HgIn2Te in R-3m, (10-17) surface; r2SCAN+rVV10; surface energy σ: 0.5 J/m²
ordered Ge₀.₅Si₀.₅S₂ in No. 82; HSE06; theoretical Eg^dir: 3.83 eV; density: 2.69 g/cm³; E_compound − E_competing phases: 38 meV per atom
NbBi₂₄Sb₇S₄₈ in No. 1, nonmagnetic calculation; r2SCAN+rVV10; enthalpy of formation: -0.4 eV atom⁻¹
Sr8Ca18HgO27 in R-3m; G0W0 with spin-orbit coupling; theoretical bandgap energy: 4.3 eV
Ti₄InN₃ in No. 194; r2SCAN; elongation of the Wulff shape: 1.02; flatness of the minimum-surface-energy crystal shape: 1; Wulff area fraction of the main facet family: 25 %; area-weighted mean surface energy from the Wulff construction: 1.91 J/m²; formation energy of a 5-nanometer particle: -1.412 eV atom⁻¹; equilibrium crystal shape (ECS) sphericity Ψ: 0.94
HgSc₃N in No. 221; r2SCAN+rVV10; total magnetic moment per atom: 0.0 μ_B/atom
Ba7CaW8O32 in I-4, (103) surface; r2SCAN; surface energy σ: 0.6 J/m²
CdAg₂SiSeS₃ in No. 7; HSE06; total magnetic moment per atom: 0.0 μ_B/atom
moganite (SiO₂), Naᵢ; the study of a defect (r2SCAN, against HSE06's band edges, with one trapped carrier's self-interaction removed); defect formation energy (DFE) with EF at the center of the band gap, under defect-favoring growth conditions: -0.06 eV; interstitial E_f at EF = Eg/2 (elemental chemical potential): -1.01 eV
ScSe₂S in No. 63; r2SCAN+rVV10; barrier height for layer gliding: 3.15 meV/Å²; interlayer slip barrier (harder-to-shear interface if there are two): 3.15 meV/Å²
ordered HgSn₀.₅Si₀.₅P₂ in No. 82, Coᵢ; r2SCAN (remark: may include the filling of a band); binding energy of a single interstitial Co atom: -1.73 eV
WFeMn₂O₆ in No. 1; r2SCAN+U; enthalpy of formation: -2.0 eV atom⁻¹
Mn5O8 in C2/m; r2SCAN+U; total magnetic moment per atom: 0.0 μ_B/atom
Zr₄N₅ in No. 12, V_N×; r2SCAN; change in net magnetic moment per vacancy: 0.00 μB
Rb2MgWO2(PO4)2 in P1, (010) surface; r2SCAN; ΔE_ads(NH₃) at a metal/metalloid cation site: -1.66 eV
InNi₂Tm₂(061) slab in No. 65, nonmagnetic calculation; r2SCAN; surface energy σ: 1.4 J/m²